Formula, Space group, System, Method, Remark, Result
"Al0.83Sc0.17N:Y (8.33 cat%), layered hexagonal structure with the layers fixed flat", -, "stress-free, one quasi-random Al36Sc8Y4N48 cell", r²SCAN+rVV10, the same calculation in HSE06 missed its lab check, calculated band gap (counting any defect levels) 2.20 eV
tetragonal P42/nmc ZrO2 with Nd substituting 6.25% of the cation sites and charge-compensating vacancies on 1.56% of the O sites, -, "clamped to the polar phase's (111) plane at 0% biaxial strain, in its own lowest orientation, one quasi-random Zr30Nd2O63 cell", r²SCAN+rVV10, "not checked against measurements; the tetragonal cell is distorted, and is tetragonal only on average", mean optical permittivity 5.03
gas-phase reaction NbH(NMe2)4 → Nb(NMe2)3 + HNMe2, -, -, ωB97M(2)//PBE0-D3(BJ), not checked against measurements, reaction enthalpy at 298 K 175.6 kJ/mol
"short-circuited CoSi2/o-Hf0.5Zr0.5O2/CoSi2 heterostructure (polar Pca2_1 phase, Si-terminated electrodes, all layers (001)-oriented)", -, "6 cation planes thick, ordered alloy, fluorite-type CoSi2 strained to fit the film, abrupt single-domain model, polarization counted from cubic fluorite, at the interface that the polarization points toward", r²SCAN+rVV10, not checked against measurements; the electrode is strained by up to 5.1%, areal density of contacts from the film's Hf to the electrode's Si 15.1 per nm²; shortest length of contacts from the film's Hf to the electrode's Si 2.82 Å; mean length of contacts from the film's Hf to the electrode's Si 2.96 Å
amorphous In-Ga-Zn oxide (In:Ga:Zn = 2:1:1), -, "O atom (bonded to 3 In and 1 Zn; to 3 In and 1 Ga without the defect; 2.46 Å from the defect) at interstitial H (charge -1; as H on metal; nearest metals Ga at 1.5 Å, In at 2.3 Å, In at 2.9 Å, In at 3.1 Å and In at 3.3 Å)", HSE06 on r²SCAN geometries, such values missed their lab check; a learned potential made the glass; usually not the lowest form at this charge; includes a lasting rearrangement of the glass, quadrupole coupling C_Q of ¹⁷O 2.81 MHz
aqueous cleavage of the Si-Si bond of SiH(NH2)2-SiH3 (a cluster model of silicon-rich nitride) by OH⁻, -, "3 further explicit waters, etchant at 1 mol/L, associative path", ωB97M-V/SMD//B3LYP-D4, this method missed its lab check, Gibbs energy of the product complex relative to the separated reactants (25 °C) -103.7 kJ/mol
missing oxygen atom in amorphous Ga-Zn oxide with an Ga-to-Zn atomic ratio of 1:5, -, 150-atom sample no. 7, hybrid DFT (HSE06), a learned potential made the glass; not checked against measurements; the RPA puts such levels lower in energy; corrected for the glass's own relaxation, "transition level below conduction band (+2/0, between each charge's most stable site) -0.11 eV"
Ti2N, P42/mnm, interstitial Sn, DFT (r2SCAN), not checked against measurements, solution energy (against bulk Sn) 6.29 eV
β-carborundum, -, "Ga_Si center, charge -1", hybrid DFT (HSE06), -, on-site force constant of Ga (in any direction) 19.2 eV/Å²
isolated neutral Ca–Cd atom pair, -, "lowest electronic state found, classical scattering by the repulsive part of the potential, by centre-of-mass energy", scalar-relativistic ωB97M-V, not checked against measurements, momentum-transfer cross section (at 100 eV) 4.35 Å²; momentum-transfer cross section (at 300 eV) 2.58 Å²; momentum-transfer cross section (at 1000 eV) 1.38 Å²; momentum-transfer cross section (at 3000 eV) 0.692 Å²
Si dangling bond (backed by three C) with added H near the interface of nitrided SiO2 on the polar faces of 4H-SiC, -, "0.7 Å into the 4H-SiC from interface 1, the Si face, (0001), of 4H-SiC against nitrided SiO2", DFT (r2SCAN), one site in one model; shallow levels aren't counted; a lower structure may be missing, stable charge across the gap of 4H-SiC 0.00 e
gaseous IrFCl2⁻, -, anion of: dichlorofluoroiridium, ωB97M-V//ωB97X-D3(BJ), -, ground-state spin multiplicity 2
Gd-doped polar orthorhombic ZrO2 (Pca2₁) with Gd on 6.25% of cation sites and charge-compensating vacancies on 1.56% of O sites, -, "clamped to the polar phase's (001) plane at 0% biaxial strain, in its own lowest orientation, one quasi-random Zr30Gd2O63 cell", HSE06 on r²SCAN+rVV10 geometries, not checked against measurements; 4f levels left out, highest filled level relative to the polar Pca21 film's (aligned at the anions) 0.00 eV; lowest empty level relative to the polar Pca21 film's (aligned at the anions) 0.00 eV
fcc-Cu(111)/hcp-Ru(0001) heterointerface, -, "the lowest in energy of 3 small samples, listed from the bottom up, matched at 13:12 surface cells, strained by up to 1.4%, each crystal's close-packed rows turned from the last one's by 16°, with about 25% of the atoms exchanged at random between the two interfacial planes", PBEsol + Landauer transport, "the same calculation in r2SCAN missed its lab check on sharp joins of pure metals; the mixing is imposed, and needn't be stable", specific resistance 0.808 fΩ m²; mean electron reflection probability (incident from the lower Cu) 41.8 %; mean electron reflection probability (incident from the upper Ru) 62.4 %; Landauer conductance per area 0.6454 ×10¹⁵ S/m²
aqueous oxidation of the Ge-Ge bond of Ge(SiH3)2(OH)-GeH3 (a cluster model of SiGe) by peracetic acid, -, "3 further explicit waters, etchant at 1 mol/L, one-step oxidation", r²SCAN-D4/SMD//B3LYP-D4, "this method missed its lab check; B3LYP-D4 and ωB97M-V disagree, so the saddle may be misplaced; ωB97M-V's barriers for Ge and SiGe are far above those from measured etch rates", "Gibbs energy barrier at 25 °C (largest rise from the reactants or any minimum reached first) 74.4 kJ/mol; log10 of the Eyring rate per bond in s⁻¹ (25 °C, 1 mol/L of etchant) -0.2"
tetragonal P42/nmc HfO2 with Mg substituting 3.12% of the cation sites and charge-compensating vacancies on 1.56% of the O sites, -, "clamped to the polar phase's (001) plane at 0% biaxial strain, in its own lowest orientation, one quasi-random Hf31MgO63 cell", r²SCAN+rVV10, "the tetragonal cell is distorted, and is tetragonal only on average; the atoms moved further after the cell was relaxed, which leaves some stress", volume per cation site 33.16 Å³; mean in-plane stress (positive if tensile) 0.2 GPa